## PtSSe (P-3m1, trigonal), free-standing 2D crystal, 1L
r²SCAN results
remark: doubtful
CBM depth below vacuum: 4.86 eV

## LuO<sub>6</sub>ScY<sub>2</sub> (P-6m2, hexagonal), Cl<sub>O</sub> (next to 3 Lu), 1-in-18 replacement
GAM results
remark: doubtful: it includes the strain energy of another functional's geometry
substitution energy E<sub>sub</sub>: 5.94 eV

## Al<sub>3</sub>Co<sub>3</sub>Li<sub>3</sub>NbTa<sub>2</sub> (Imm2, orthorhombic)
revM11 results
remark: doubtful: the step to a band edge, which was taken from another method's bands, may not hold here
calculated energy band gap: 5.81 eV

## In4GaAsSb4 (R3m), (11-20) surface, 4.5 Å film
GGA-PBEsol results
calculated energy band gap: 1.10 eV

## GaIn<sub>6</sub>N<sub>7</sub> (R-3, rhombohedral)
GFN1-xTB (tight binding) results
bulk modulus K: 122 GPa

## (110) Ga<sub>2</sub>MnPd<sub>3</sub> surface (P4/mmm, tetragonal), 6.6 Å thick film
PET-OMat-S (machine-learned potential) results
surface energy per unit area: 0.86 J/m^2

## Br<sub>6</sub>CdNa<sub>2</sub>Sn (R3, rhombohedral), In<sub>Sn</sub>, 1-in-4 replacement
HSE results
calculated largest E<sub>g</sub> near the Fermi energy: 1.049 eV
calculated gap between the highest occupied and lowest unoccupied levels: 0.831 eV
net μ<sub>spin</sub> per cell: 1 μB
largest atomic spin magnetic moment: 0.365 μB

## Ag5Cu2 (C2/m), neutral Ag-on-Cu antisite, 35-atom cell, Cu-rich
GAM results
remark: doubtful: it includes the strain energy of another functional's geometry
formation energy: 0.28 eV